Computed values

When CsK3ZnSb2 (#194) is calculated with r²SCAN+rVV10, the elastic modulus c11 is 26.6 GPa, the elastic modulus c12 is 16.0 GPa, the elastic modulus c13 is 2.7 GPa, the elastic modulus c33 is 37.8 GPa and the elastic modulus c44 is 3.5 GPa.